DFT results

Q: What does RPBE//r²SCAN+rVV10 give for the etch step (*N)2(*NH)SiH + HF(g) → (*N)2SiHF···*NH2 (HF adding across the Si-N back bond (to *NH)) on β-Si₃N₄(0001) surface with 6.0 NH₂ groups and 6.0 NH groups per nm² (1.50 nm² cell) (remark: not checked against measurements)?
A: The energy of adsorption before reaction (negative = favourable) is -0.42 eV.

Task: estimate the DD-PBE0 on HSE06 geometries result for F on O's site next to F on O's site in α-quartz GeO2 (P3121) (charge -1, spin 1/2, about C1 symmetry, nucleus: O with 2 Ge at 1.72 to 1.82 Å, 4.06 Å from the atom with the most spin) (remark: this charge is never the stable one).
Answer: Fermi contact hyperfine coupling a_iso of ¹⁷O -50.5 MHz, anisotropic part b of the ¹⁷O hyperfine interaction (A∥ = a_iso + 2b) -12.1 MHz, oxygen-17 quadrupole coupling constant (QCC) -6.58 MHz and spin density integrated over the atom's Voronoi cell 0.071 electrons

Task: estimate the LDA on r²SCAN+rVV10 geometries result for a slab of hexagonal wurtzite AlN(0001) in contact on both sides with the (0001) surface of short-circuited ruthenium electrodes (8 cation planes thick, hcp Ru strained to fit the film, abrupt single-domain model, with 1/3 N removed for each outermost cation at its top interface, polarized away from the top interface) (remark: not checked against measurements).
Answer: out-of-plane internal field E_int in the film (positive if parallel to the polarization) 4.4 MV/cm

Task: estimate the PBEsol + Kubo-Greenwood result for randomly placed Pd atoms on Al sites in scandium trialuminide (Al₃Sc) (Pm-3m, no. 221) (12.0 per 100 lattice sites, or 16% of the Al sites, atoms at rest, averaged over directions).
Answer: residual resistivity ρ_0 93.6 μΩ cm and ratio of residual resistivity ρ_0 to defect content 7.8 μΩ cm per % of sites

Task: estimate the PBEsol ΔSCF on r²SCAN+rVV10 geometries result for a Si atom (in SiH3; bonded to 3 H, and to Ge of the surface) of reacted Si2H6 (split into ClH3Si (with Cl from the slab, with no bond to the surface) and SiH3 (on Ge)) on Si₀.₅Ge₀.₅(100)-(2×1) with the dangling bond of every dimer atom saturated by one Cl (coverage 0.82 per nm²) (remark: not checked against measurements; one random arrangement of the alloy; other products may be lower).
Answer: Si 2p3/2 binding energy minus that of Si bonded to 3 H and Si in gaseous Si₂H₆ -1.15 eV

Q: What does PBEsol ΔSCF on r²SCAN geometries give for a boron substitutional on gallium next to a sulfur substitutional on nitrogen in gallium(III) nitride (GaN) (charge +1, atom: N with 1 B at 1.59 Å and 3 Ga at 1.99 to 2.03 Å, 1.6 Å from the defect) (remark: such values missed their lab check)?
A: The N 1s core-electron binding energy shift (ΔCEBE) relative to the pristine lattice is 0.70 eV.

Q: What does r2SCAN give for an O atom (bonded to 2 Ga and 1 Zn at 1.86 to 2.03 Å) in amorphous gallium-zinc oxide (1:2 Ga:Zn) (defect-free, quenched sample 6) (remark: such values missed their lab check; a learned potential made the glass)?
A: The oxygen-17 quadrupolar coupling C_Q is 5.71 MHz and the electric-field-gradient (EFG) asymmetry η is 0.65.

Task: estimate the PBEsol on r²SCAN+rVV10 geometries result for an orthorhombic (Pca2_1) ZrO₂(001) ferroelectric capacitor with Au(111) electrodes at zero bias (8 cation planes thick, fcc Au strained to fit the film, abrupt single-domain model, polarization counted from cubic fluorite) (remark: the same calculation in r2SCAN+rVV10 missed its lab check; an electrode reconstructed; includes any change in the interface's bonding).
Answer: change in the interfacial barrier E_C − E_F on ferroelectric switching (P away from minus toward the electrode) -0.17 eV

Q: What does r2SCAN give for arsenic substituted on an Si site at the coincidence interface of tetragonal MoSi₂(110) with O-terminated low (α) quartz SiO₂(0001) (substituting on the most open Si site, one solute atom per 1.59 nm², matched at 9:7 surface cells, rotated by 19°, SiO2 strained by 4.4% and 4%) (remark: not checked against measurements; an idealized interface, with no sites tried inside the SiO2; the partner has distorted)?
A: The segregation energy from substitutional solution in the MoSi₂ bulk (negative when the solute is bound) is -1.01 eV.

Q: What does r2SCAN give for a tantalum substitutional on zirconium in zirconium monocarbide (ZrC) (Fm-3m, no. 225)?
A: The Bader charge on Ta is 2.06 e, the atomic magnetic moment of tantalum is 0 Bohr magnetons, the relaxation volume ΔV_rel is -4.7 Å3 and the shortest tantalum-carbon distance is 2.28 Å.

Q: What does ωB97X-D3(BJ) give for the vapor-phase conversion of Pt(CH₃)₂(CO)₂ into Pt(CH₃)₂(NH₂)₂(CO)₂ via N₂H₄ oxidative addition?
A: The cleaved N-N bond distance in the product is 2.79 Å, the Mayer bond order of the broken N–N bond in the product is 0.00, the Pt-N bond distance in the product (shorter new bond) is 2.02 Å, the Mayer bond index of the shorter new Pt–N bond in the product is 0.92, the length of the longer newly formed Pt–N bond in the product is 2.11 Å and the Pt-N Mayer bond order of the longer new bond in the product is 0.69.

Task: estimate the r²SCAN on HSE06 geometries result for B on Al's site next to a vacancy of N in wurtzite AlN (P63mc) (charge 0, spin 1/2, about Cs symmetry, nucleus: N with 1 B at 1.62 Å and 3 Al at 1.91 to 1.94 Å, 1.62 Å from the atom with the most spin, mean of 2 alike).
Answer: e²Qq/h (¹⁴N) 1.45 MHz and spin density integrated over the atom's Voronoi cell 0.033 electrons

Q: What does r²SCAN on HSE06 geometries give for a nitrogen substitutional on oxygen next to a titanium substitutional on magnesium in magnesia (MgO) (charge 0, spin 1/2, about C4v symmetry, nucleus: O with 5 Mg at 2.12 to 2.14 Å and 1 Ti at 2.20 Å, 2.2 Å from the atom with the most spin) (remark: in a test radical the isotropic part was over 25% off the all-electron value)?
A: The Fermi contact hyperfine coupling a_iso of ¹⁷O is 0.03 MHz and the anisotropic part b of the ¹⁷O hyperfine interaction (A∥ = a_iso + 2b) is -0.41 MHz.

Q: What does DD-PBE0 on HSE06 geometries give for a tungsten substitutional on hafnium next to an yttrium substitutional on hafnium in monoclinic hafnium dioxide (charge 0, spin 1/2, about C1 symmetry, nucleus: Hf with 7 O at 2.04 to 2.33 Å, 3.42 Å from the atom with the most spin) (remark: hardly checked against measurements for such a metal; the isotropic part lacks core polarization)?
A: The isotropic hyperfine coupling constant of ¹⁷⁷Hf is 7.38 MHz and the ¹⁷⁷Hf anisotropic hyperfine parameter b (A∥ = a + 2b) is 0.79 MHz.

Task: estimate the ωB97X-D3(BJ) result for the product complex of the gas-phase abstraction Cu(dmap)2 + OH → Cu(CH3N(CH3)CH2C(CH3)O)(dmap) + H2O (singlet; dmap: 1-dimethylamino-2-propoxide).
Answer: ΔS(298 K, 1 bar) relative to separated reactants -118.0 J/(mol K) and Σq_Hirshfeld (atoms of reactant 1) 0.23 e

Q: What does HSE06 give for a rhodium substitutional on yttrium in Al₃N₄Y (Cm, no. 8) (an ordered alloy)?
A: The nearest-neighbour Rh–N distance, charge state -1 is 2.11 Å, the Rh off-site displacement, q = -1 is 0.16 Å, the nearest-neighbour Rh–N distance, charge state -2 is 2.08 Å and the Rh off-site displacement, q = -2 is 0.38 Å.

Task: estimate the HSE06 result for a nitrogen substitutional on oxygen next to a vacancy on the indium sublattice in indium gallium zinc oxide (InGaZnO₄) (P2/m, no. 10) (Ga and Zn ordered in rows, charge +1, spin 1/2, on the In site with 6 O at a mean 2.19 Å and the O site with 1 Ga and 3 In at a mean 2.15 Å, about C1 symmetry, nucleus: In with 6 O at 2.08 to 2.44 Å, 3.32 Å from the atom with the most spin) (remark: the isotropic part lacks core polarization).
Answer: A(¹¹⁵In) principal value (smallest in magnitude) 82.4 MHz, intermediate-magnitude principal value of the ¹¹⁵In hyperfine tensor 83.0 MHz and principal ¹¹⁵In hyperfine coupling constant of largest magnitude 100 MHz

Q: What does rev-vdW-DF2 give for CO* → C* + O* on I-precovered Mo(110) (6.2 I atoms/nm²) (1.12 nm² cell) (remark: the barrier may be too high, as the path starts above the reactants' lowest state)?
A: The TS C···O distance (bond cleavage) is 1.79 Å, the modulus of the imaginary harmonic frequency of the transition structure on a rigid slab is 468 1/cm, the net Bader charge of the adsorbate at the transition state is -1.83 e and the zero-point energy contribution to the forward activation barrier is -0.05 eV.

Q: What does r²SCAN + transition-state theory give for H interstitial in amorphous In-Ga-Zn-O (In:Ga:Zn = 4:1:1) (174-atom sample no. 1) (remark: a learned potential made the glass; the activation energy is too high, to judge by measurements)?
A: The log10(D [cm²/s]) (q = +1, T = 100 °C) is -20.2, the log10(D [cm²/s]) (q = +1, T = 200 °C) is -16.1, the log10(D [cm²/s]) (q = +1, T = 300 °C) is -13.5 and the log10(D [cm²/s]) (q = +1, T = 400 °C) is -11.6.

Task: estimate the RPBE on rescaled r²SCAN geometries result for a free-standing 0.83 nm thick (101) film of zirconium trialuminide (Al₃Zr) (I4/mmm, no. 139) (D023 structure, 17 atomic layers, both faces Al-terminated and cut 0.49 Å above the next Al layer, 300 K, current along [010]) (remark: not checked against measurements).
Answer: G_ball/W (ΔE_F = -0.2 eV) 4.52 G₀/nm, G_ball/W (ΔE_F = -0.1 eV) 3.95 G₀/nm, G_ball/W (ΔE_F = +0.1 eV) 4.40 G₀/nm and G_ball/W (ΔE_F = +0.2 eV) 4.36 G₀/nm

Task: estimate the r²SCAN-D4/SMD//B3LYP-D4 result for the aqueous cleavage of the Si-Cl bond of Si(SiH3)3-Cl (a cluster model of silicon after a halogen's etch) by water (2 further explicit waters, in pure water, associative path) (remark: this method missed its lab check; the change with temperature is unreliable).
Answer: log10(k_Eyring/s⁻¹) per bond at 80 °C in pure water 7.4 and log10(k_Eyring/s⁻¹) per bond at 160 °C in pure water 6.8

Task: estimate the RPBE result for Fe6/Ag(111) (unreacted with the surface) (remark: the same calculation in r2SCAN+rVV10 missed its lab check).
Answer: energy difference between heaped or upright and flat-lying structures (former minus latter) -0.71 eV

Task: estimate the RPBE on r²SCAN geometries result for P on Ti's site in amorphous TiB2 (mean over sites) (remark: not checked against measurements; a learned potential made the glass).
Answer: substitutional energy with respect to bulk phosphorus and bulk titanium 3.58 eV

Task: estimate the LAK on r²SCAN geometries result for an O atom (bonded to 4 In; 3.43 Å from the defect) at interstitial H (charge +1; as a hydroxyl; nearest metals In at 2.5 Å, In at 2.6 Å, In at 2.6 Å, In at 3.0 Å and In at 3.4 Å) in non-crystalline In₂O₃ (remark: such values missed their lab check; a learned potential made the glass).
Answer: oxygen-17 quadrupolar coupling C_Q 1.12 MHz

Task: estimate the r²SCAN ΔSCF on r²SCAN+rVV10 geometries result for a C atom (in C12H31MoN4; bonded to N and 3 C; one of 2 alike) of reacted Mo(NtBu)2(NMe2)2 (turned into C12H31MoN4 (with H from the slab, on O)) on amorphous Al2O3 with 7.2 OH per nm² (coverage 0.45 per nm²) (remark: its lab check passed, but had no case like this; one small patch, and a learned potential made the glass; the surface is metastable, as it has a lower form; other products may be lower).
Answer: C 1s binding energy (referenced to the vacuum level of the adsorbate-free surface, calibrated to one measured line) 291.49 eV

Q: What does PBEsol (partly with r²SCAN force constants) + T-matrix and Boltzmann transport give for substitutional iridium in germanium (Ge) (charge -1, no free-carrier scattering) (remark: the same calculation in r2SCAN missed its lab check on dopants that give free carriers; rough, as its electronic state depends on the k-points; the host's gap nearly or wholly closes in this functional; the force constants are rough; sensitive to a small gap between the defect's levels)?
A: The 300 K lattice thermal conductivity at a defect density of 1E17 cm-3 is 48.9 W/mK, the κ_ph (T = 300 K, n_def = 1 × 10¹⁸ cm⁻³) is 45.2 W/mK, the phonon thermal conductivity at 300 K and a defect density of 1 × 10¹⁹ cm⁻³ is 34.4 W/mK, the κ_ph (T = 300 K, N_def = 1 × 10²⁰ cm⁻³) is 16.3 W/mK and the phonon heat conductivity for 1 × 10²¹ defects per cubic centimeter at 300 K is 4.45 W/mK.

Q: What does r²SCAN+rVV10 give for near-interface V_O, amorphous Al₂O₃ on 1L MoS₂ (5.3 Å into the amorphous Al2O3 from interface 2, at a site bonded to 3 Al, Fermi level at the VBM of monolayer MoS2, against O2 molecules) (remark: one site in one model; not checked against measurements)?
A: The ΔH_f (q = +1) is 5.01 eV and the ΔH_f (q = 0) is 6.86 eV.

Task: estimate the LAK + Landauer transport result for the C-decorated bcc W Σ11(332)[1-10] symmetric tilt GB (interstitial, 4.25 solute atoms per nm²) (remark: the same calculation in r2SCAN missed its lab check on pure metals' clean boundaries; the functionals differ widely on the added resistance; may not be converged).
Answer: additional specific resistance due to the solute -0.33 fΩ m², specific resistance 1.89 fΩ m², average reflection probability R 58.1 % and Landauer conductance divided by cross-sectional area 0.3068 ×10¹⁵ S/m²

Q: What does HSE06 ΔSCF on r²SCAN+rVV10 geometries give for a Cl atom (bonded to Si of the surface) of reacted SiH2Cl2 (split into ClH2Si (on Si) and Cl (on Si)) on clean silicon (111) surface with its 2×2 adatom–rest-atom reconstruction (coverage 0.65 per nm²) (remark: its lab check passed, but had no case like this; the real surface's full reconstruction is left out; other products may be lower)?
A: The Cl 2p3/2 binding energy (referenced to the vacuum level of the adsorbate-free surface, calibrated to one measured line) is 203.69 eV.

Q: What does r2SCAN give for tetragonal (P42/nmc) ZrO2 with Ca on 6.25% of the cation sites and compensating vacancies on 3.12% of the O sites (clamped to the polar phase's (001) plane at 0% biaxial strain, in its own lowest orientation, one quasi-random Zr30Ca2O62 cell) (remark: not checked against measurements; the tetragonal cell is distorted, and is tetragonal only on average)?
A: The orientationally averaged ε_∞ is 4.93.

Q: What does r²SCAN+rVV10 give for a short-circuited bottom SrRuO₃(001) (SrO-terminated) / tetragonal P4mm PbTiO₃(001) / top Pd(001) capacitor (17 cation planes thick, ending in TiO2, cubic perovskite SrRuO3 and fcc Pd strained to fit the film, abrupt single-domain model, polarized away from the top interface) (remark: not checked against measurements; carriers spilled into the film in r2SCAN+rVV10, so barriers and fields reflect a pinned band edge, not the interface)?
A: The out-of-plane polarization at the film center normalized to the bulk value is 75 %.

Q: What does HSE06 give for O vacancy in amorphous In–Ga–Zn–O with a cation ratio In:Ga:Zn of 2:3:1 (174-atom sample no. 4) (remark: a learned potential made the glass; not checked against measurements; the RPA puts such levels lower in energy)?
A: The thermodynamic (+2/0) level measured downwards from the conduction band minimum, with the site optimized separately for each charge state is -0.11 eV.